{"formula": "adsorbate-free Co (0001) facet", "case": "Ru atom (bonded to 7 C, and to Co of the surface) of intact adsorbed tricarbonyl(1,3-cyclohexadiene)ruthenium, at a coverage of 1.19/nm²", "xc": "r2SCAN on r2SCAN+rVV10 geometries", "Bader charge of Ru (ground state) [e]": 0.59, "Bader charge of Ru (with the core hole, counting its charge) [e]": 0.22, "adsorbate's gain of Bader electrons with the core hole (which overstates the charge transfer)": 0.96}
{"formula": "monolayer WS2", "case": "one impact of a neutral 15 eV Ar atom, along the surface normal, aim point offset 0.1 Å from the uppermost W atom, line of flight 1.77 Å from a top-layer S and 1.80 Å from a second top-layer S, substrate at 0 K, depths positive below the host's highest atom, negative above", "xc": "r2SCAN molecular dynamics", "remark": "one trajectory, not a mean", "kinetic energy of the slab (at 1.3 fs) [eV]": 0.00, "kinetic energy of the slab (at 8.9 fs) [eV]": 0.00, "kinetic energy of the slab (at 16.7 fs) [eV]": 0.02, "kinetic energy of the slab (at 25.2 fs) [eV]": 0.31, "kinetic energy of the slab (at 31.6 fs) [eV]": 1.36, "kinetic energy of the slab (at 50.4 fs) [eV]": 3.06}
{"formula": "CZr", "sg": "Fm-3m, No. 225", "case": "vacancy-mediated gold diffusion, at a Zr lattice site with a paired Zr vacancy, rich limits bounded by the pure elements or by spontaneously forming vacancies, no competing compounds included", "xc": "optB86b-vdW on r2SCAN geometries", "remark": "the same calculation in r2SCAN missed its lab check; an upper bound; a lower path may be missing; diffusion in real samples may be far faster", "activation energy of diffusion with equilibrium vacancies (Zr-rich) [eV]": 9.71, "activation energy of diffusion with equilibrium vacancies (C-rich) [eV]": 8.52}
{"formula": "Sn at the Σ5 (210)[001] symmetric tilt grain boundary in bcc W", "case": "substituting for W on the boundary plane, one solute atom per 0.90 nm²", "xc": "DFT-r2SCAN", "remark": "this method missed its lab check", "segregation energy from a substitutional site in bulk W (negative if bound) [eV]": -1.05}
{"formula": "rutile GeO2", "sg": "P42/mnm, No. 136", "case": "tungsten incorporated on the germanium sublattice (W_Ge)", "xc": "DFT-r2SCAN", "remark": "this charge state isn't settled", "Bader charge of the W atom (defect charge +2) [e]": 3.23, "Bader charge of the W atom (defect charge +1) [e]": 2.89, "Bader charge of the W atom (defect charge 0) [e]": 2.51}
{"formula": "zinc blende AlN co-doped with 16.7% Sr and 16.7% Ge on the cation sites", "case": "zero pressure, one Al32Sr8Ge8N48 SQS", "xc": "r2SCAN+rVV10", "effective coordination number of Al": 3.8, "mean bond length of Al [Å]": 1.905, "effective coordination number of Ge": 3.9, "mean bond length of Ge [Å]": 1.896, "effective coordination number of Sr": 4.0, "mean bond length of Sr [Å]": 2.375}
{"formula": "polar orthorhombic (Pca21) HfO2 with Sr on 3.12% of the cation sites and Nb on 6.25% of the cation sites", "case": "stress-free, one quasi-random Hf29Nb2SrO64 cell, uniform polarization reversal with the polar and spacer layers swapping roles", "xc": "DFT (LDA)", "remark": "the same calculation in r2SCAN+rVV10 missed its lab check; another path to the same state is lower; real films switch at far lower fields", "intrinsic coercive field from the path's steepest slope (forward) [MV/cm]": 18.0, "intrinsic coercive field from the path's steepest slope (backward) [MV/cm]": 17.1}
{"formula": "4H-CSi", "case": "interstitial arsenic (As_i), 4H phase, 1 × 10^20 cm^-3 of defects with charge +5, ignoring phonon scattering by free carriers", "xc": "HSE06 (partly with r2SCAN force constants) + T-matrix and Boltzmann transport", "remark": "the same calculation in r2SCAN missed its lab check on dopants that give free carriers; the defect's scattering is probably a little low; from a small supercell, whose images affect the defect strongly", "lattice thermal conductivity at 300 K (perpendicular to c) [W/(m K)]": 181, "lattice thermal conductivity at 300 K (along c) [W/(m K)]": 164}
{"formula": "the reaction C2H2* → 2 CH* on Si-terminated Mo3Si(110) precovered with 11.8 N per nm²", "case": "1.35 nm² cell", "xc": "harmonic transition-state theory on RPBE//rev-vdW-DF2", "remark": "the layer has a lower arrangement that the search missed; the surface itself rearranges; the layer rearranges into a lower form than its reference; may include a further rebuilding of the surface; any barrier to entering the layer is left out", "log10 of the reaction probability per collision from the gas (300 °C, if the layer doesn't block it)": -0.7}
{"formula": "NbSi2", "sg": "P6222, No. 180", "case": "suspended (10-10)-oriented film, 0.37 nm in thickness,, 5 atomic planes, both surfaces truncated at the Si plane 0.66 Å above the next Si plane, current in the [0001] direction at 300 K", "xc": "PBEsol + non-self-consistent spin-orbit coupling on rescaled r2SCAN geometries", "remark": "not checked against measurements", "ballistic conductance per width [G₀/nm]": 1.84, "ballistic conductance per cross-sectional area [×10¹⁵ S/m²]": 0.388, "ratio to the bulk's ballistic conductance per area": 1.11, "ratio to the bulk's conductivity (at the same constant relaxation time)": 1.22}
{"formula": "near-interface O vacancy in HfO2/SiO2/strained Si0.5Ge0.5(001) (in-plane lattice constant of Si)", "case": "0.7 Å into the amorphous SiO2 from interface 1, the upper (001) face of Si0.5Ge0.5 against SiO2, total charge 0, reaction: Si-Si + H2O → Si-OH + H-Si", "xc": "DFT-r2SCAN", "remark": "one path at one site in one model; not checked against measurements", "energy of the initial state relative to the neutral site alone and H2O in the gas [eV]": -0.17, "energy of the transition state relative to the neutral site alone and H2O in the gas [eV]": 0.64, "energy of the final state relative to the neutral site alone and H2O in the gas [eV]": -1.49}
{"formula": "formation of W(OH)(SH)Cl4 from WOCl4 and H2S via gas-phase addition", "xc": "ωB97M-V//ωB97X-D3(BJ)", "remark": "not checked against measurements", "reaction enthalpy at 298 K [kJ/mol]": 59.8, "Gibbs energy of reaction at 100 °C and 1 bar [kJ/mol]": 113.6, "Gibbs energy of reaction at 200 °C and 1 bar [kJ/mol]": 128.1, "Gibbs energy of reaction at 300 °C and 1 bar [kJ/mol]": 142.3, "Gibbs energy of reaction at 400 °C and 1 bar [kJ/mol]": 156.3}
{"formula": "Si-rich a-SiN:H with 13 at.% H (Si52N56H16 model)", "case": "one N2 molecule, most stable site in a single supercell, center 2.09 Å from the nearest unperturbed host atom, shortest guest–host distance d(N–H) = 2.23 Å, static", "xc": "r2SCAN+rVV10", "remark": "the glass is a bond-switching model; for the intact gas, which may also react with the glass", "harmonic wavenumber of the guest with the glass held still (highest mode) [cm-1]": 2460, "harmonic wavenumber of the guest with the glass held still (2nd highest mode) [cm-1]": 210, "harmonic wavenumber of the guest with the glass held still (3rd highest mode) [cm-1]": 200, "harmonic wavenumber of the guest with the glass held still (4th highest mode) [cm-1]": 180, "harmonic wavenumber of the guest with the glass held still (5th highest mode) [cm-1]": 130, "harmonic wavenumber of the guest with the glass held still (6th highest mode) [cm-1]": 70}
{"formula": "zinc blende Al0.67Sc0.33N with P on 4.17% of the anion sites", "case": "stress-free, one quasi-random Al32Sc16P2N46 cell", "xc": "DFT-r2SCAN", "remark": "not checked against measurements", "energy relative to the wurtzite phase [meV per formula unit]": 101.5}
{"formula": "6-atom In cluster on hydroxylated monoclinic HfO2(-111), with 2.3 terminal OH and 2.3 bridging OH per nm²", "case": "unreacted with the surface", "xc": "HSE06+D3(BJ)//r2SCAN+rVV10", "remark": "the same calculation in r2SCAN+rVV10 missed its lab check; the flat form isn't level", "energy of the heaped or upright form less the flat-lying form [eV]": -0.41}
{"formula": "lone Cl ad-atom on Ag(100)", "xc": "RPBE", "remark": "the same calculation in r2SCAN+rVV10 missed its lab check on barriers", "hopping diffusion barrier in the easiest direction [eV]": 0.051}
{"formula": "amorphous InGaZnO4 generated with a cooling rate of 3 K/ps", "case": "O atom (neighbours Zn at 1.92 Å (which has 4 O), In at 2.05 Å (5 O), In at 2.13 Å (6 O); 3.24 Å from the defect) at an O vacancy holding one H (charge 0; as H on metal; the missing O was bonded to 1 In, 1 Ga and 2 Zn; nearest metals Ga at 2.0 Å, In at 2.1 Å, Zn at 2.1 Å, Ga at 2.9 Å and Zn at 3.3 Å)", "xc": "DFT-r2SCAN", "remark": "a learned potential made the glass; this form is never the stable one in HSE06", "net s spin on the atom (in its PAW sphere) [electrons]": 0.004, "net p spin on the atom (in its PAW sphere) [electrons]": 0.082}
{"formula": "amorphous In-Ga-Zn oxide (In:Ga:Zn = 1:2:1)", "case": "Ga atom (bonded to 4 O; 3.76 Å from the defect) at interstitial H (charge -1; as a hydroxyl; nearest metals Zn at 2.5 Å, Zn at 2.5 Å, Ga at 2.6 Å, Ga at 2.6 Å and Ga at 2.9 Å)", "xc": "HSE06 on r2SCAN geometries", "remark": "such values missed their lab check; a learned potential made the glass; metals trap two of the electrons, and in HSE06 such forms are almost never as stable as charge +1; includes a lasting rearrangement of the glass", "quadrupole coupling C_Q of ⁷¹Ga [MHz]": 14.7}
{"formula": "wurtzite Al0.67Sc0.33N(0001) film sandwiched between Ti-terminated TiN(111) electrodes under short-circuit conditions", "case": "8 cation planes thick, ordered alloy with zigzag chains of the rarer cation, rock-salt TiN strained to fit the film, abrupt single-domain model, with Al in place of all the outermost cations at its top interface, polarized away from the top interface", "xc": "PBEsol on r2SCAN+rVV10 geometries", "remark": "not checked against measurements; the electrode is strained by up to 5.6%", "out-of-plane electric field in the film (negative if it opposes the polarization) [MV/cm]": 6.0}
{"formula": "amorphous InZnO_x (In/Zn = 1/5)", "case": "Zn atom (bonded to 3 O at 1.86 to 1.94 Å), melt-quench model no. 4, without defects", "xc": "DFT-r2SCAN", "remark": "such values missed their lab check; a learned potential made the glass", "quadrupole coupling C_Q of ⁶⁷Zn [MHz]": 52.4, "field-gradient asymmetry η": 0.43}
{"formula": "Si-O bond breaking by acid hydrolysis (H3O⁺, aqueous) in the Si(GeH3)3-OH cluster model of SiGe", "case": "3 additional explicit H₂O, etchant at 1 mol L⁻¹, associative reaction path", "xc": "PBE0-D3(BJ)/SMD//B3LYP-D4", "remark": "this method missed its lab check; in ωB97M-V/SMD it lies below a neighboring minimum, so is no barrier from that side; probably too high, as the hydronium must stay beside the bond", "Gibbs energy of the first transition state relative to the separated reactants (Si-O forms and H transfer, 25 °C) [kJ/mol]": 61.9, "Gibbs energy of the second transition state relative to the separated reactants (Si-O breaks and H transfer, 25 °C) [kJ/mol]": 63.9}
{"formula": "(CH3)3CNH2* → CH3C(CH2)(CH3)NH2* + H* on Ru(0001) with 1.9 chd per nm²", "case": "1.59 nm² cell, chd: 1,3-cyclohexadiene", "xc": "harmonic transition-state theory on rev-vdW-DF2", "remark": "this method missed its lab check on clean surfaces' barriers; any barrier to entering the layer is left out; may be too fast, as any rise to the separated fragments isn't counted", "log10 of the reaction probability per collision from the gas (300 °C, if the layer doesn't block it)": -0.4}
{"formula": "single Ni atom adsorbed at an A-type, square-microfaceted step of Au(111)", "xc": "DFT-PBEsol", "remark": "the same calculation in r2SCAN+rVV10 missed its lab check on barriers", "hopping barrier on the upper terrace [eV]": 0.163, "hopping barrier along the step's foot [eV]": 0.764, "barrier for descending the step by a hop, from its upper edge [eV]": 0.620, "Ehrlich-Schwoebel barrier by a hop (descent saddle less terrace saddle) [eV]": 0.373, "barrier for descending the step by exchange, from its upper edge [eV]": 0.137, "Ehrlich-Schwoebel barrier by exchange (descent saddle less terrace saddle) [eV]": -0.110}
{"formula": "MgSe8Zn7", "sg": "F-43m, No. 216", "case": "germanium incorporated on the magnesium sublattice (Ge_Mg), chemically ordered alloy, elemental reservoirs (Δμ_i = 0 for all species)", "xc": "DFT-HSE06", "remark": "not checked against measurements", "formation energy with Fermi level in mid gap [eV]": 3.34, "most stable charge with Fermi level in mid gap [e]": 1, "formation energy with Fermi level at valence band top (charge +2) [eV]": 0.84, "formation energy with Fermi level at valence band top (charge +1) [eV]": 2.09, "formation energy with Fermi level at valence band top (charge 0) [eV]": 3.60}